[DFT-PBE] defect chalcopyrite cadmium indium selenide in I-4, tetragonal, +3.6% equibiaxial strain in (100): V/N = 31 Å3/atom
[rev-vdW-DF2] HfPtSe4 in C2/m, -0.8% biaxial strain in the (100) plane: theoretical band gap = 0.0 eV
[HSE06@PBE] Ga3P2As in C222, orthorhombic: theoretical band gap = 1.8 eV
[PET-OMAD-S (machine-learned potential)] ordered In0.5Ga0.5P0.5Sb0.5 in R3m, rhombohedral, -1.5% equibiaxial strain in (0001): minimum optical phonon frequency ω_min at the Γ point (imaginary modes negative) = 32.84 cm^-1